According to optB88-vdW//rev-vdW-DF2, the dissociation of adsorbed Al(CH₃)₃I into adsorbed Al(CH₃)₃ and I on Mo(110) (remark: the same calculation in rev-vdW-DF2 missed its lab check; an adsorbate has partly split; a pose with a barely broken bond is lower; further bonds break past the saddle) has an energy barrier for the surface reaction from the adsorbed initial state of 0.09 eV.